Within r2SCAN, MnAl2O5 in C2/c is found to have a crystallographic density Dx of 4.37 g/cm^3, an energy relative to competing phases of 20 meV per atom and a cohesion energy of 5.88 eV atom⁻¹.

BaMg20B32 in P-6m2 (non-spin-polarized) was studied in r2SCAN, where its crystallographic density Dx equals 2.38 g/cm^3, its cohesion energy equals 4.55 eV atom⁻¹ and its density of states at the Fermi level equals 0.269 per eV per atom.